Calculated properties

crystal; space group; system; method; IP [eV]
As3 In3 Mg1 Te1; R3m; (112̄0) face; r²SCAN+rVV10; 5.24
Ba2LaAlO5; I4/mcm; (101) surface; r2SCAN; 4.42
Ag3SbSe2S2; C2; (100) surface; r²SCAN+rVV10; 5.77
Al3 Sb1 Te3; Pc; (010) face; r²SCAN+rVV10; 5.27
MgZnTe2; I-42d; (102) surface; r²SCAN+rVV10; 5.74
Ba2 S4 Si1; Pnma; (001) face; r2SCAN; 4.72
NaSiSe2; P-1; (100) surface; r²SCAN+rVV10; 4.13
bixbyite Ga₂O₃; -; (111) face; r2SCAN; 7.19
C1 Hf3 O4; Pnma; (001) face; r2SCAN; 5.42
Al1 Ca1 Cr1 O4; P1̄; (010) face; r2SCAN; 4.13
GaSCl; R3m; (11-20) surface; r²SCAN+rVV10; 7.12
Ag1 Al1 Cd2 S4; Pmn2₁; (110) face; r²SCAN+rVV10; 6.20
TlInTeO6; P42nm; (110) surface; r²SCAN+rVV10; 7.53
NaNO3; P4332; (110) surface; r²SCAN+rVV10; 6.27
Sc1 Se2 Tl1; R3̄m; (0001) face; r²SCAN+rVV10; 3.97
Ca1 Li4 Mg2 N6 Si2; P1̄; (11̄0) face; r2SCAN; 3.38
Cu1 O2; Pbca; (001) face; r²SCAN+U+rVV10; 5.86
ordered CaCd₀.₇₅Zn₀.₂₅Hf₂O₆; Pm; (010) face; r2SCAN; 5.96
Sb1 Se1 Te1; C2/m; (201̄) face; r²SCAN+rVV10; 4.61
Ge2(SO3)(SeO3)3; R-3; (02-21) surface; r²SCAN+rVV10; 8.20
Li1 Sb1 Te2; P3̄m1; (101̄1) face; r²SCAN+rVV10; 4.72
WMoO6; Pc; (010) surface; r2SCAN; 8.48
Ba3 Ga1 N3; P6₃/m; (0001) face; r²SCAN+rVV10; 2.89
Ca1 Cd3 F12 Hg2; Pmm2; (110) face; r²SCAN+rVV10; 8.17
WSi2N4; P63/mmc; (0001) surface; r2SCAN; 5.32
Cs1 Cu1 Te1; R3̄; (101̄1) face; r2SCAN; 3.13
Br2 Zr1; P1̄; (100) face; r²SCAN+rVV10; 4.92
PaO(BO3); P-1; (100) surface; r²SCAN+rVV10; 7.42
Cu1 O4 Tc1; Fd3̄m; (111) face; r²SCAN+U+rVV10; 6.64
Cd1 Ge3 O7; C2; (001) face; r2SCAN; 7.29
Ca9 Ge2 S8; Cm; (010) face; r2SCAN; 3.29
La2W3O12; C2/c; (010) surface; r2SCAN; 7.73